First-principles data

tetragonal CrPd6In [P4/mmm], neutral In on the Cr site (In_Cr), 32-atom cell | GGA-PBEsol | mean radial shift ⟨Δr⟩ of the defect's first neighbours (negative if inward) 0.052 Å | largest displacement magnitude among host-lattice atoms 0.060 Å
tetragonal K2MnCl4Br2 [I4/mmm] | TM | computed energy band gap 0.88 eV
U2Rh2In [P4/mbm], (100) surface, 11.3 Å film | GGA-PBEsol | WF 3.26 eV
Ag2Cu3Al, thin film exposing the (001) face, about 13 Å thick (on the ordered crystal's own axes) | HSE | WF 4.65 eV
rhombohedral CoCuAl5 [R3m] | MACE-MPA-0 (machine-learned potential) | compression modulus 97 GPa
Nb5Se4 [I4/m], Mo substituting for Nb (7-fold site), 1 in 15 | LDA | density of states within about 0.4 eV of the Fermi energy 0.598 states/eV per atom
hexagonal Sc3Ni2In4 [P-6], neutral Ni on the In site (Ni_In) (11-fold site), 27-atom cell | r²SCAN | density of states within about 0.4 eV of the Fermi energy 0.470 states/eV per atom
tetragonal SrCo2Sb2 [I4/mmm], (101) surface, 8.0 Å film | r²SCAN+rVV10 | WF 4.75 eV
double perovskite Sr2ScSbO6 [P21/c], (010) surface, 5.7 Å film | HSE | average nearest-neighbor distance 2.011 Å | slab thickness between the outermost nuclei 4.833 Å | minimum interatomic distance 1.889 Å
InAl3As3Sb [P3m1], (11-20) surface, 4.2 Å film | GAM | valence band maximum below the vacuum level 5.31 eV
rhombohedral Ba2BiTaO6, Li on the Ta site (Li_Ta), 1 in 4 | GGA-PBEsol (remark: doubtful) | ΔE_sub 7.94 eV
monoclinic Ti7CN6 [C2/m] | LDA | density of states within about 0.4 eV of the Fermi energy 0.396 states/eV per atom
orthorhombic CrF5 [Pbcm] | EV93 | computed maximum gap around the Fermi energy 1.231 eV | computed electronic gap between occupied and empty levels 0.177 eV
trigonal LaPtSn [P31m], neutral missing Pt atom (v_Pt) (next to 3 La and 6 Sn), 27-atom cell, from the pure elements | r²SCAN | E_f 2.36 eV
tetragonal Mg2Au3Bi [P4/mmm], (101) surface, 12.7 Å film | r²SCAN | surface formation energy 0.89 J/m²
Mg5VO6 [C2/m], (010) surface, 9.0 Å film | HSEsol | maximum local spin moment 2.234 μ_B
rhombohedral In2Ga2N3As [R3m], (11-20) surface, 7.1 Å film | r²SCAN+D3(BJ)-ATM | computed direct gap Eg,dir 0.617 eV
monoclinic Zn7S2Se5 [Cm] | r²SCAN | lattice parameter a 6.842 Å | cell length b 3.950 Å | lattice parameter c 22.69 Å
orthorhombic Pb7Se4Te3 [Immm], neutral Te interstitial (Te_i), 28-atom cell, from the pure elements | GGA-PBEsol (remark: doubtful: the cell, or its vacuum, may be too small for this result) | E_f 1.97 eV
NiSbAs [Pmn21], (100) surface, 9.3 Å film | SCAN+rVV10 | WF 4.85 eV
NiTeO2 [R-3m] | GGA-PBEsol | density of states within about 0.4 eV of the Fermi energy 0.550 states/eV per atom | maximum local spin moment 1.247 μ_B
HAlSO5 [C2/c], neutral H interstitial, 32-atom cell, from the pure elements | GGA-PBEsol (remark: doubtful: the cell's symmetry or starting geometry may have kept it from a lower structure) | E_f 3.95 eV
trigonal PdAuNiSn2 [P3m1] | LDA (remark: doubtful: it includes the strain energy of another functional's geometry) | ΔEf -0.21 eV atom⁻¹
tetragonal SrCuBi [P4/nmm] | GGA-PBEsol | density of states within about 0.4 eV of the Fermi energy 0.182 states/eV per atom | arithmetic mean of the Voigt and Reuss shear moduli 23.42 GPa | aggregate Young's modulus Y (VRH) 59.67 GPa | elastic stiffness c11 80.13 GPa | elastic stiffness c12 24.20 GPa | elastic stiffness c13 29.27 GPa